r²SCAN predicts that Li in Im-3m has a density of states within about 0.2 eV of the Fermi energy of 0.437 states/eV per atom, an average band velocity magnitude at E_F of 9.319 10⁵ m/s, an arithmetic mean of the Voigt and Reuss shear moduli of 4.26 GPa, a Young's modulus E in the Hill approximation of 11.55 GPa, a C11 of 14.25 GPa and a C12 of 12.65 GPa. Measurements on Li (Im-3m) find a shear modulus of 4.2 GPa (β (bcc, A2)), a Young's modulus of 11.7 GPa (bcc), a C11 of 13.5 GPa (bcc, 298 K) and a C12 of 11.4 GPa (bcc, 298 K).
Tersoff (force field) predicts that monoclinic GeSi2 in Cm, no. 8 (under uniaxial strain of +2% in the [010] direction) has an atomic volume of 21.1 Å³ per atom.
PBE predicts that tetragonal ordered Sn0.6Ge0.4 in P4/mbm, no. 127 (under uniaxial strain of +1% in the [110] direction) has an atomic volume of 24.5 Å³ per atom.
PET-OMat-S (machine-learned potential) predicts that SrNbO3 in Pm-3m (on the lattice of SrFeO3) has a bulk modulus B_0 of 314 GPa.
PBE predicts that hexagonal Zr7Ni6B8 in P6/m, no. 175 has a largest local spin magnetic moment μ_spin of 0.000 μ_B.
r²SCAN gives tetragonal Sr2HfPbO6 in P4/mmm, no. 123 an electron effective mass m* of 0.24 m_e.
SevenNet-l3i5+D3(BJ) (machine-learned potential) predicts that trigonal ordered GaSe0.75S0.25 in P3m1, no. 156 (shear strain of +1.8% between the [11-20] and [0001] directions) has an E_strain of 0.144 meV/atom and a shearing stress of 0.111 GPa.
r2SCAN+rVV10 predicts that tetragonal Mn6PtNiN2 in P4/mmm, no. 123 ((001) biaxial strain, ε = +2.4%) has an atomic volume of 10.5 Å³ per atom.
mBJ gives rhombohedral YAlO3 (yttrium orthoaluminate) in R-3, no. 148 (at p = 2 GPa) a calculated bandgap energy of 6.37 eV.
r²SCAN predicts that orthorhombic CaSn in Cmcm, no. 63 has a heat of formation of -0.75 eV/atom. Experimentally, it has a formation enthalpy of -38 kcal/mol (298 K).
PBE predicts that orthorhombic Sc2YN3 in Immm, no. 71 has an arithmetic mean of the Voigt and Reuss shear moduli of 136.1 GPa, a Young's modulus E in the Hill approximation of 326.4 GPa, a Poisson's ratio (Voigt–Reuss–Hill average) of 0.200, a polycrystalline longitudinal sound velocity of 8.655 km s⁻¹, a speed of sound (shear waves, polycrystal) of 5.303 km s⁻¹ and an elastic Debye temperature θ_D of 748.4 K.
HSE03 predicts that rhombohedral YBiCr2O6 in R3, no. 146 has a calculated bandgap energy of 2.65 eV.
PBE+D3(BJ) gives trigonal ordered HfS0.4Se1.6 in P-3m1, no. 164 ((0001) biaxial strain, ε = -1.5%) an out-of-plane strain normal to (0001) of 0.553 %.
PBE predicts that tetragonal ordered In0.5Sc0.5N in P-4m2, no. 115 has an elastic Debye temperature θ_D of 400.6 K.
PBE gives ZrTaCN in R3m (+4.5% biaxial strain in the (0001) plane) a density of states within about 0.2 eV of the Fermi energy of 0.343 states/eV per atom, an average band velocity magnitude at E_F of 7.035 10⁵ m/s, an E_strain of 70.86 meV/atom and a direction-averaged in-plane stress σ_ip (positive for tension) of 20.44 GPa.
PBE predicts that tetragonal VTiCN in P4/mmm, no. 123 (under uniaxial strain of +2% in the [001] direction) has a calculated bandgap energy of 0.00 eV.